Computed values

When a (100) slab of Zr2N2O (space group I4/mmm) (6.0 Å thick layer) is calculated with HLE16, the ionization potential is 5.58 eV.

We ran r2SCAN+rVV10 on a (010) slab of ScBi3O6 (space group P2_1/c) (12.3 Å thick layer) and found that its ionization potential is 5.69 eV.

We ran r2SCAN on a (010) slab of RbAgHgSe2 (space group C2/m) (8.8 Å thick layer) and found that its ionization potential is 4.42 eV.

We ran HSE06 on a sheet of Sn2Te3 (space group Pnma) (1 layer) and found that its ionization potential is 5.29 eV.

When the (001) surface of PtBiSe (space group P213) (6.4 Å film) is calculated with MS-PBEl, the ionization potential is 4.49 eV.

When a (110) slab of ordered InP0.5Sb0.5 (space group I-42d) (6.6 Å thick layer) is calculated with HSE06, the ionization potential is 5.20 eV.

When the (010) surface of Rb2CuVS4 (space group Fddd) (16.6 Å film) is calculated with HSE06, the ionization potential is 4.93 eV.

We ran PBEsol+D3(BJ) on a two-dimensional structure of InSiTe3 (space group P-31m) (2 monolayers) and found that its ionization potential is 5.03 eV.

We ran HSE06 on a (11-20) slab of CsRbO (space group R3m) (6.2 Å thick layer) and found that its ionization potential is 2.85 eV.

When a (110) slab of InHBr (space group C2/m) (12.7 Å thick layer) is calculated with TM (remark: doubtful: the cells may differ in a second way, such as a distortion that only some of them made, so their differences needn't come from the stated change), the ionization potential is 5.46 eV.

When a (100) slab of Rb2TiCl4Br2 (space group I4/mmm) (7.1 Å thick layer) is calculated with PBEsol, the ionization potential is 6.75 eV.

We ran HSE06 on a (010) slab of InGa3N2As2 (space group Cm) (5.4 Å thick layer) and found that its ionization potential is 5.32 eV.

When a two-dimensional structure of Mo2S2SeTe (space group Cm) (1-layer slab) is calculated with HSE06+D3 (remark: doubtful), the ionization potential is 6.06 eV.

When the (100) surface of Rb2PBr5 (space group I4mm) (15.4 Å film) is calculated with r2SCAN, the ionization potential is 6.01 eV.

When the (11-20) surface of CsRbZn2P2 (space group P-3m1) (6.1 Å film) is calculated with r2SCAN+D3(BJ)-ATM, the ionization potential is 3.53 eV.

When the (10-10) surface of CaSn2Te3 (space group P-3m1) (7.7 Å film) is calculated with WC, the ionization potential is 4.79 eV.